Calculated properties

formula & symmetry & theory & result \\
\hline
orthorhombic K2O3SU & Immm & r²SCAN & electron DOS mass mde 28 mₑ; effective conduction band density of states (300 K) 3.8e+21 cm^-3; ΔE to next CB 0.02 eV; hole effective mass 4.9 mₑ; m*_DOS,h 11 mₑ; effective valence band density of states (300 K) 9e+20 cm^-3 \\
Ac2OTe2 & Ibam & r²SCAN+rVV10 & 6d orbital population per Ac atom (occupied states) 1.5; occupied Ac 6d band centre relative to the VBM -3.00 eV; 5f orbital population per Ac atom (occupied states) 0.5; occupied Ac 5f band centre relative to the VBM -2.52 eV; 2p orbital population per O atom (occupied states) 4.6; occupied O 2p band centre relative to the VBM -3.38 eV \\
tetragonal AgCu2F7Tl2 & I4/mmm & r²SCAN+U & main component Vzz of the EFG tensor at Tl -0.39 ×10²¹ V/m²; asymmetry parameter of the electric field gradient at Tl 0.00; main component Vzz of the EFG tensor at Ag 0.36 ×10²¹ V/m²; asymmetry parameter of the electric field gradient at Ag 0.00; main component Vzz of the EFG tensor at Cu 28.3 ×10²¹ V/m²; asymmetry parameter of the electric field gradient at Cu 0.00 \\
tetragonal Br2EuH2Sr & P4mm & r²SCAN & me* 0.59 mₑ \\